Ga₂AlN₃ (Imm2) was studied in DFT-r2SCAN, where its electronic permittivity by r2SCAN equals 5.00.
Within G0W0 from r2SCAN, HfRu (Fd-3m) is found to have a lifetime of electrons at 2 eV by G0W0 of 6.3 fs, an inelastic mean free path of electrons at 2 eV by G0W0 of 2.3 nm, an inelastic mean free path of electrons at 5 eV by G0W0 of 0.8 nm, a lifetime of holes at 2 eV by G0W0 of 4.1 fs and an inelastic mean free path of holes at 2 eV by G0W0 of 1.5 nm.
Y2FeAl3 (R-3m) was studied in DFT-r2SCAN, where its density equals 4.48 g/cm³, its energy above competing phases equals 23 meV/atom, its cohesive energy equals 4.38 eV/atom and its states at Fermi level equals 0.65 per eV per atom.
Within r2SCAN+rVV10, Ca2Al3Ge (R-3m) is found to have a volume of 20 Å³/atom.
Within DFT-r2SCAN, the (010) Ca₂LaRh surface (Pnma) is found to have a surface energy of 0.6 J/m2.
NaSn₄S₈ (C2/m) was studied in a learned potential, harmonic, on a structure that the potential relaxed and DFT didn't, where its lowest optical phonon at Γ (negative if imaginary) by a learned potential equals 67 cm⁻¹, its highest phonon at Γ without the LO shift by a learned potential equals 337 cm⁻¹, its lowest phonon among the waves that double the cell (negative if imaginary) by a learned potential equals 19 cm⁻¹ and its top of the phonon spectrum by a learned potential equals 351 cm⁻¹.
Within DFT-PBEsol, LaY₃Sc₄O₁₂ (Pm) (temperature: 300) is found to have a lattice thermal conductivity along c at 300 K by the Boltzmann equation in PBEsol of 2.86 W/(m K).
Within r2SCAN, with independent particles, Re₂N (P6₃/mmc) (gap: HSE06, wavelength: 365, period: 100, width: 30, height: 110) is found to have a film's refractive index n at 365 nm of 3.91 and a film's extinction coefficient k at 365 nm of 2.45.
Within DFT-r2SCAN, CdSn₂As₂ (R-3m) is found to have a shear modulus of 23 GPa and a Young's modulus of 61 GPa.
the (10-14) zeta-Ta₄C₃ surface (R-3m) was studied in DFT-r2SCAN, where its surface energy equals 2.7 J/m2.
ilmenite ZnSnO₃ was studied in DFT-r2SCAN, where its electrons' distance to the next band at their edge equals 4.09 eV, its holes' least distance to the next band, among the states near their edge equals 0.00 eV, its hole mass in the lightest direction equals 2.25 mₑ, its hole mass in the heaviest direction equals 4.73 mₑ, its distance from the holes' edge to the other spin's equals 0.00 eV and its holes' distance to the next band at their edge equals 0.36 eV.
BiAlO₃ (Pcca) was studied in Boltzmann equation in r2SCAN, where its share of the lattice thermal conductivity that is tunnelling between modes at 300 K by the Boltzmann equation in r2SCAN equals 10.69 %, its ratio of the best direction's lattice thermal conductivity to the worst's at 300 K by the Boltzmann equation in r2SCAN equals 2.16, its lattice thermal conductivity in its worst direction at 300 K by the Boltzmann equation in r2SCAN equals 2.72 W/(m K), its mean width of the phonons, as a share of their frequency, at 300 K by the Boltzmann equation in r2SCAN equals 2.11 % and its mean lattice thermal conductivity in r2SCAN at 300 K equals 4.38 W/(m K).